HfO2 [Pca21], Mg on Hf's site next to N on O's site, charge +2, spin 1/2, on the O site with 3 Hf at a mean 2.10 Å, about C1 symmetry, nucleus: O with 1 N at 1.36 Å, 2 Hf at 2.24 to 2.39 Å and 1 Mg at 2.36 Å, 1.36 Å from the atom with the most spin; HSE06 (remark: the electron may be partly the host's own); smallest-magnitude principal value of the ¹⁷O hyperfine tensor: 4.73 MHz; principal component of A(¹⁷O) with the second-largest magnitude: 6.88 MHz; ¹⁷O principal hyperfine coupling constant (largest in magnitude): -67.4 MHz; core-polarization contribution to the ¹⁷O isotropic hyperfine coupling constant: 17.8 MHz
baddeleyite (zirconia), Mn_Zr center, charge 0, spin 3/2, about C1 symmetry, nucleus: O with 1 Mn at 2.03 Å and 3 Zr at 2.17 to 2.31 Å, 2.03 Å from the atom with the most spin; HSE06; smallest-magnitude principal value of the ¹⁷O hyperfine tensor: -2.13 MHz; principal component of A(¹⁷O) with the second-largest magnitude: -2.43 MHz; ¹⁷O principal hyperfine coupling constant (largest in magnitude): 4.33 MHz; core-polarization contribution to the ¹⁷O isotropic hyperfine coupling constant: -1.22 MHz
theta-alumina [C2/m, No. 12], Mg_Al–N_O, charge +1, spin 1/2, on the O site with 3 Al at a mean 1.83 Å and the Al site with 6 O at a mean 1.93 Å, about C1 symmetry, nucleus: O with 3 Al at 1.78 to 2.02 Å and 1 Mg at 2.02 Å, 3.08 Å from the atom with the most spin; HSE06; smallest-magnitude principal value of the ¹⁷O hyperfine tensor: -0.87 MHz; principal component of A(¹⁷O) with the second-largest magnitude: -0.93 MHz; ¹⁷O principal hyperfine coupling constant (largest in magnitude): -6.62 MHz; core-polarization contribution to the ¹⁷O isotropic hyperfine coupling constant: 1.35 MHz